{"formula": "wurtzite GaN", "sg": "P63mc", "case": "Mg on Ga's site next to a vacancy of Ga, charge -1, spin 3/2, about C1 symmetry, nucleus: Ga with 4 N at 1.89 to 1.96 Å, 1.89 Å from the atom with the most spin", "xc": "PBEsol on HSE06 geometries", "⁶⁹Ga quadrupolar coupling constant CQ [MHz]": -13.3, "net unpaired spin inside the atomic Voronoi polyhedron [electrons]": 0.001}